First-principles data

| Compound | Symmetry | System | Theory | Remark | Result |
|---|---|---|---|---|---|
| Zr₃Ni₄Ge₄ | #71 | - | r2SCAN | - | total magnetic moment per atom 0.0 μ_B/atom |
| Co₉H | #164 | - | r2SCAN | - | enthalpy of formation 0.0 eV atom⁻¹ |
| La₃MoSb₅ | #193 | NSP calculation | r2SCAN+rVV10 | - | D_calc 7.61 g/cc; cohesive energy of the solid 4.55 eV atom⁻¹; DOS(E_F) 1.257 per eV per atom |
| Pr8Ru4I3 | R-3m | - | r2SCAN | 4f moments left out | total magnetic moment per atom 0.0 μ_B/atom |
| tetragonal CsN3 | I4/mcm | - | r2SCAN | - | total magnetic moment per atom 0.0 μ_B/atom |
| TcI₃ | #59 | - | r2SCAN | - | enthalpy of formation -0.2 eV atom⁻¹ |
| EuGaBS₄ | #23 | - | r2SCAN | - | calculated band gap 0.4 eV |
| 2H delafossite AuAlO₂ | - | - | r2SCANh | - | calculated minimum direct band gap 2.67 eV; D_calc 9.61 g/cc; decomposition energy (negative if stable) 14 meV atom⁻¹ |
| K2Lu2CuO5 | P-3m1 | - | r2SCAN+rVV10 | the magnetic order is undecided | total magnetic moment per atom 0.1 μ_B/atom |
| Li₂SiO₃ | #12 | gap: HSE06, wavelength: 157, thickness: 500 | an independent-particle absorption spectrum (r2SCAN, shifted to HSE06's gap) | - | Abbe no. 95.8 |
| RbSb | P212121 | - | an optimally tuned hybrid (PBE-based, with a spin-orbit correction) | - | calculated E_g^dir − E_g (optimally tuned hybrid) 0.00 eV |
| PO₂Cl₃ | #4 | - | r2SCAN+D4 | - | calculated band gap 4.0 eV |